With DD-r2SCANH, we obtain for Al3PAs2 (space group P3m1) (+2.4% biaxial strain in the (0001) plane, other dimensions held) a theoretical E_g of 2.28 eV.
Calculations on tetragonal TaTiO4 (space group I4_1md, tetragonal) with AM05 yield a D(E) averaged from about 0.4 eV below to about 0.4 eV above E_F of 0.497 states/eV per atom, a degree of spin polarisation around E_F of 53.62 % and a largest local magnetic moment (spin contribution) of 0.510 μ_B.
Calculations on SrMgLa2 (space group Pmm2) with r²SCAN yield a formation energy per atom of 0.04 eV per atom.
With r²SCAN, we obtain for cubic Mn3Si (space group Fm-3m, cubic) (-2.4% strain applied along the [001] axis) a magnetization M of 0.75 μB per atom.
With r²SCAN, we obtain for rhombohedral MoTa2N3 (space group R32, rhombohedral) (+1% strain applied along the [0001] axis) a softest optical mode frequency at q = 0 (negative if unstable) of 193.4 cm-1.
Calculations on tetragonal Co4LuLa3Si4 (space group I4mm, tetragonal) with GGA-PBEsol (remark: doubtful: it relaxed to a cell whose proportions differ from the given one's by over 8%) yield a D(E) averaged from about 0.4 eV below to about 0.4 eV above E_F of 0.770 states/eV per atom, a VRH shear modulus G of 36.37 GPa, a Young's modulus (Voigt–Reuss–Hill average) of 92.71 GPa, a highest zone-center phonon frequency of the computed cell of 375.3 cm-1, an energy relative to the composition-weighted average of LaCoSi and LuCoSi in their P4/nmm forms of 16.63 meV per atom and a polycrystalline Poisson's ratio ν (Hill average) of 0.275.
With PBEsol+D3, we obtain for orthorhombic Sr2ZnAsBi (space group Cmc2_1, orthorhombic) (remark: doubtful: it includes the strain energy of another functional's geometry) a formation energy per atom of -0.82 eV per atom.
With SevenNet-l3i5 (machine-learned potential), we obtain for tetragonal CuRu2Hf3 (space group P4/mmm, tetragonal) (remark: without LO-TO splitting) a top zone-centre optical mode of 161 cm-1.